First-principles data

* orthorhombic Pb3Sn3STe5 (Pmmm, #47): r2SCAN meta-GGA lattice constant a 4.498 Å, lattice constant b 6.400 Å, lattice constant c 13.50 Å, density 7.040 g/cm³, mean distance to the nearest neighbour 3.144 Å, shortest distance from Te to its first shell of neighbours 3.169 Å
* rhombohedral Sc2InAlO6 (R3, #146), +1% biaxial strain in the (0001) plane: r2SCAN meta-GGA lattice constant a 5.311 Å, lattice constant c 13.75 Å, density 4.861 g/cm³, mean distance to the nearest neighbour 1.992 Å, shortest distance from Sc to its first shell of neighbours 2.059 Å, longest distance from Sc to its first shell of neighbours 2.206 Å